First-principles data

Ir₃MgSr₂As₄ (P4̄m2)
functional: r2SCAN
optical absorption per unit volume of a small spherical particle in water between 400 and 700 nm: 26 μm²/μm³
optical absorption per unit volume of a small spherical particle in water between 700 and 1350 nm: 7.9 μm²/μm³

Sn₃Pd₄Mg₂ (C2/m)
functional: r2SCAN
optical absorption per unit volume of a small spherical particle in water between 400 and 700 nm: 24 μm²/μm³
optical absorption per unit volume of a small spherical particle in water between 700 and 1350 nm: 6.6 μm²/μm³